First-principles data

Calculations on YZrN2Cl in P3m1 with DFT-PBE yield an E_form of -1.80 eV per atom.

Calculations on Na6BeO4 in P6_3mc with DFT-r2SCAN yield an E_form of -1.66 eV per atom.

Calculations on SrThBr6 in P-31c with r2SCAN+rVV10 yield an E_form of -2.08 eV per atom.

Calculations on MgCoNi2B2 in P6_222 with DFT-r2SCAN yield an E_form of -0.32 eV per atom.